Computed values

* trigonal Al3PAsSb (P3m1), substitutional tin on the phosphorus site, substitution level 1/4: r2SCAN substitution energy 2.33 eV
* rhombohedral ordered In0.6Al0.4N (R3m), substitutional lead on the indium site (site 2 of 3), substitution level 1/12: MACE-MPA-0 (machine-learned potential) substitution energy 1.53 eV
* rutile titanium dioxide (P42/mnm), substitutional phosphorus on the oxygen site, substitution level 1/16: MACE-MPA-0 (machine-learned potential) substitution energy 7.02 eV
* α-silicon nitride, substitutional aluminum on the silicon site (site 2 of 2), substitution level 1/12: SevenNet-0 (machine-learned potential) substitution energy 1.11 eV
* orthorhombic CoWP (Pnma), substitutional zinc on the cobalt site, substitution level 1/8: RPBE (remark: doubtful: it includes the strain energy of another functional's geometry) substitution energy 2.70 eV
* MoRu7 (Cmm2), Pb substituting for Mo, 1 in 4: MACE-MPA-0 (machine-learned potential) substitution energy 2.42 eV
* gamma-germanium nitride (Fd-3m), substitutional aluminum on the germanium site (4-fold site), substitution level 1/12: PBEsol substitution energy -0.78 eV
* Hf3ZrO8 (P1), P substituting for O (site 8 of 8), 1 in 16: r2SCAN (remark: doubtful: it includes the strain energy of another functional's geometry) substitution energy 8.40 eV
* monoclinic Ga7P6As (Cm), substitutional aluminum on the gallium site (site 2 of 4), substitution level 1/14: PBE+D3 (remark: doubtful: it includes the strain energy of another functional's geometry) substitution energy -0.39 eV
* monoclinic W3S5Se (Cm), substitutional niobium on the tungsten site (next to 5 S and 1 Se), substitution level 1/9: PBE+D3(BJ) substitution energy -0.85 eV
* rhombohedral Au5Sb (R32), substitutional germanium on the antimony site, substitution level 1/4: PET-MAD-S 1.6 (machine-learned potential) substitution energy 0.05 eV
* monoclinic ordered Hg0.5Zn0.5S (Cm), substitutional bromine on the sulfur site (site 3 of 6), substitution level 1/18: MACE-MPA-0+D3(BJ) (machine-learned potential) substitution energy -0.12 eV
* rhombohedral ordered AlP0.6As0.4 (R3m), substitutional germanium on the arsenic site (site 1 of 2), substitution level 1/8: PBE+D3(BJ) (remark: doubtful: it includes the strain energy of another functional's geometry) substitution energy 1.81 eV
* rhombohedral Ti4C3 (R-3m), substitutional zinc on the titanium site (site 2 of 2), substitution level 1/16: PBEsol substitution energy 2.03 eV
* tetragonal Co2HfSi2 (I4/mmm), substitutional germanium on the silicon site, substitution level 1/10: RPBE (remark: doubtful: it includes the strain energy of another functional's geometry) substitution energy 0.89 eV
* tetragonal InTe (indium monotelluride) (I4/mcm), substitutional selenium on the tellurium site, substitution level 1/16: optB88-vdW (remark: doubtful: it includes the strain energy of another functional's geometry) substitution energy -0.25 eV
* orthorhombic Li2Mg (Cmcm), substitutional lead on the magnesium site, substitution level 1/12: PBEsol (remark: doubtful: it includes the strain energy of another functional's geometry) substitution energy -1.15 eV
* trigonal PtS2 (platinum disulfide) (P-3m1), substitutional chlorine on the sulfur site, -0.8% biaxial strain in the (0001) plane, 1/18 doping: LDA (remark: doubtful: it includes the strain energy of another functional's geometry) substitution energy 0.53 eV
* hexagonal ZrMoN2 (P-6m2), substitutional carbon on the nitrogen site, substitution level 1/18: PBEsol substitution energy 0.98 eV
* trigonal In3GaSe3S (P3m1), substitutional mercury on the gallium site, substitution level 1/4: PBE+D3(BJ) (remark: doubtful) substitution energy 1.14 eV
* MgGeP2 (Pna21), Ga substituting for Ge, 1 in 8: MACE-MPA-0+D3(BJ) (machine-learned potential) substitution energy -0.45 eV
* tetragonal SrAuSi3 (I4mm), substitutional palladium on the gold site, 1 in every 9, with +0.75% equibiaxial strain parallel to (001) in the ordered crystal's frame: MACE-MPA-0 (machine-learned potential) substitution energy -0.91 eV
* trigonal Te (P3121), As substituting for Te, under +1.2% of biaxial strain in the (0001) plane, 1 in 27: PET-OMat-S (machine-learned potential) (remark: doubtful: it includes the strain energy of another functional's geometry) substitution energy 0.38 eV
* rhombohedral ordered AlP0.8As0.2 (R3m), substitutional germanium on the phosphorus site (site 1 of 4), substitution level 1/12: LDA (remark: doubtful) substitution energy 2.31 eV